When the gas-phase ion-pair formation e⁻ + nPrSH → nPr⁺ (rearranged) + SH⁻ + e⁻ (parent molecule: 1-propanethiol) is calculated with CCSD(T)//ωB97X-D3(BJ) (remark: not checked against measurements), the thermochemical threshold energy at 0 K is 8.15 eV. When the gas-phase ion-pair formation e⁻ + SiH(NHMe) → Si(NHMe)⁺ + H⁻ + e⁻ is calculated with CCSD(T)//ωB97X-D3(BJ) (remark: not checked against measurements), the thermochemical threshold energy at 0 K is 9.12 eV. We ran B2GP-PLYP-D3(BJ)//ωB97X-D3(BJ) on the gas-phase dissociative ionization e⁻ + B(OMe) → B + OCH3⁺ (rearranged) + 2 e⁻ (remark: not checked against measurements) and found that its thermochemical threshold energy at 0 K is 13.39 eV. We ran r²SCAN-D4//ωB97X-D3(BJ) on the gas-phase dissociative ionization e⁻ + Cr(OH) → Cr⁺ + OH + 2 e⁻ (remark: not checked against measurements) and found that its thermochemical threshold energy at 0 K is 10.98 eV. When the gas-phase dissociative ionization e⁻ + ScCl2(OiPr) → ScCl2 + OiPr⁺ (rearranged) + 2 e⁻ is calculated with ωB97M-V//ωB97X-D3(BJ) (remark: not checked against measurements), the thermochemical threshold energy at 0 K is 10.63 eV. When the dissociation of an isolated MoO(NH₂)₂ molecule into Mo(NH₂)₂ and O⁻ upon capture of a free electron is calculated with r²SCAN-D4//ωB97X-D3(BJ) (remark: not checked against measurements; a ground state's spin is unsure), the thermochemical threshold energy at 0 K is 5.08 eV. We ran ωB97M-V//ωB97X-D3(BJ) on the gas-phase dissociative ionization e⁻ + SnF4(PH3) → SnF4⁺ + PH3 + 2 e⁻ (remark: not checked against measurements) and found that its thermochemical threshold energy at 0 K is 14.55 eV. We ran PBE0-D3(BJ)//ωB97X-D3(BJ) on the gas-phase dissociative electron attachment e⁻ + HfHCl2 → HfCl2 + H⁻ (remark: not checked against measurements) and found that its thermochemical threshold energy at 0 K is 2.43 eV. We ran ωB97M-V//ωB97X-D3(BJ) on the gas-phase dissociative ionization e⁻ + GaCl(NMe2) → Ga(NMe2) + Cl⁺ + 2 e⁻ (remark: not checked against measurements) and found that its thermochemical threshold energy at 0 K is 15.41 eV. When the gas-phase dissociative ionization e⁻ + SbMe2(NCO) → SbMe2⁺ + NCO + 2 e⁻ is calculated with B2GP-PLYP-D3(BJ)//ωB97X-D3(BJ) (remark: not checked against measurements), the thermochemical threshold energy at 0 K is 11.11 eV. We ran r²SCAN-D4//ωB97X-D3(BJ) on the gas-phase dissociative ionization e⁻ + Se(NEtMe)(OH) → Se(NEtMe) + OH⁺ + 2 e⁻ (remark: not checked against measurements) and found that its thermochemical threshold energy at 0 K is 15.45 eV. We ran B2GP-PLYP-D3(BJ)//ωB97X-D3(BJ) on the gas-phase dissociative ionization e⁻ + SiCl2(NEt2) → SiCl(NEt2) + Cl⁺ + 2 e⁻ (remark: not checked against measurements) and found that its thermochemical threshold energy at 0 K is 15.57 eV. When the dipolar dissociation (DD) channel e⁻ + PH₂F → H⁻ + [PHF]⁺ + e⁻ (gas phase) is calculated with CCSD(T)//ωB97X-D3(BJ) (remark: not checked against measurements), the thermochemical threshold energy at 0 K is 11.92 eV. When the dipolar dissociation (DD) channel e⁻ + ZnFCl → Cl⁻ + [ZnF]⁺ + e⁻ (gas phase) is calculated with ωB97M-V//ωB97X-D3(BJ) (remark: not checked against measurements), the thermochemical threshold energy at 0 K is 10.19 eV. We ran B2GP-PLYP-D3(BJ)//ωB97X-D3(BJ) on the dipolar dissociation (DD) channel e⁻ + SnH₂Br₂ → Br⁻ + [SnH₂Br]⁺ + e⁻ (gas phase) (remark: not checked against measurements) and found that its thermochemical threshold energy at 0 K is 7.77 eV. We ran CCSD(T)//ωB97X-D3(BJ) on the dipolar dissociation (DD) channel e⁻ + InCl₂(NSi₂H₆) → Cl⁻ + [InCl(NSi₂H₆)]⁺ + e⁻ (gas phase) (remark: not checked against measurements) and found that its thermochemical threshold energy at 0 K is 7.67 eV. We ran r²SCAN-D4//ωB97X-D3(BJ) on the gas-phase dissociative ionization e⁻ + Zn(CH2Ph)Cl → ZnCl⁺ + CH2Ph + 2 e⁻ (remark: not checked against measurements) and found that its thermochemical threshold energy at 0 K is 11.54 eV. We ran r²SCAN-D4//ωB97X-D3(BJ) on the gas-phase ion-pair formation e⁻ + Zn(CH2SiMe3)Cl → ZnCl⁻ + CH2SiMe3⁺ (rearranged) + e⁻ (remark: not checked against measurements) and found that its thermochemical threshold energy at 0 K is 7.57 eV. When gas-phase dissociative attachment (e + SiCl₂(NCO) → NCO + SiCl₂⁻) is calculated with CCSD(T)//ωB97X-D3(BJ) (remark: not checked against measurements), the thermochemical threshold energy at 0 K is 1.97 eV. We ran r²SCAN-D4//ωB97X-D3(BJ) on the gas-phase ion-pair formation e⁻ + MoPhF5 → MoF5⁻ + Ph⁺ + e⁻ (remark: not checked against measurements) and found that its thermochemical threshold energy at 0 K is 7.01 eV. When the dissociation of an isolated RuOF₄ molecule into RuOF₃ and F⁻ upon capture of a free electron is calculated with PBE0-D3(BJ)//ωB97X-D3(BJ) (remark: not checked against measurements), the thermochemical threshold energy at 0 K is -0.40 eV. We ran ωB97M-V//ωB97X-D3(BJ) on gas-phase dissociative attachment (e + RuH(PF₃)₂ → PF₃ + RuH(PF₃)⁻) (remark: not checked against measurements; far from the other functionals) and found that its thermochemical threshold energy at 0 K is 0.17 eV. When the gas-phase ion-pair formation e⁻ + YCl3(PH3) → YCl2(PH3)⁺ + Cl⁻ + e⁻ is calculated with ωB97M-V//ωB97X-D3(BJ) (remark: not checked against measurements), the thermochemical threshold energy at 0 K is 7.72 eV. When the gas-phase dissociative ionization e⁻ + AlMe3(py) → AlMe2(py) + CH3⁺ + 2 e⁻ (py: pyridine) is calculated with ωB97M-V//ωB97X-D3(BJ) (remark: not checked against measurements), the thermochemical threshold energy at 0 K is 12.87 eV. When dissociative electron attachment to gas-phase MgH(vinyl) yielding C₂H₃⁻ and neutral MgH is calculated with ωB97M-V//ωB97X-D3(BJ) (remark: not checked against measurements), the thermochemical threshold energy at 0 K is 2.44 eV. We ran PBE0-D3(BJ)//ωB97X-D3(BJ) on the gas-phase dissociative electron attachment e⁻ + SnMeF3 → SnF3 + CH3⁻ (remark: not checked against measurements) and found that its thermochemical threshold energy at 0 K is 3.03 eV. When the gas-phase dissociative ionization e⁻ + Sn(O)Me2 → SnMe2 + O⁺ + 2 e⁻ is calculated with PBE0-D3(BJ)//ωB97X-D3(BJ) (remark: not checked against measurements), the thermochemical threshold energy at 0 K is 17.37 eV. When the gas-phase dissociative ionization e⁻ + InMe(vinyl) → InMe⁺ + C2H3 + 2 e⁻ is calculated with ωB97M-V//ωB97X-D3(BJ) (remark: not checked against measurements), the thermochemical threshold energy at 0 K is 8.86 eV. We ran ωB97M-V//ωB97X-D3(BJ) on the gas-phase ion-pair formation e⁻ + IrCp(NMe3) → Ir(NMe3)⁺ (rearranged) + Cp⁻ + e⁻ (remark: not checked against measurements) and found that its thermochemical threshold energy at 0 K is 7.63 eV. When the gas-phase dissociative ionization e⁻ + SnCl(OEt) → Sn(OEt) + Cl⁺ + 2 e⁻ is calculated with ωB97M-V//ωB97X-D3(BJ) (remark: not checked against measurements), the thermochemical threshold energy at 0 K is 17.18 eV. We ran ωB97M-V//ωB97X-D3(BJ) on the dissociation of an isolated MoF₃Cl₃ molecule into MoF₃Cl₂ and Cl⁻ upon capture of a free electron (remark: not checked against measurements) and found that its thermochemical threshold energy at 0 K is -2.26 eV. When the gas-phase electron-impact dissociative ionization e + CH₂FCF₂ → C₂HF₃⁺ + H + 2e (parent molecule: 1,1,2-trifluoroethyl radical) is calculated with B2GP-PLYP-D3(BJ)//ωB97X-D3(BJ) (remark: not checked against measurements), the thermochemical threshold energy at 0 K is 11.74 eV.